According to rSCAN, TiSn₂S₃Se₃ (space group P3m1, trigonal) (remark: doubtful: it includes the strain energy of another functional's geometry) has an enthalpy of formation of -0.74 eV/atom.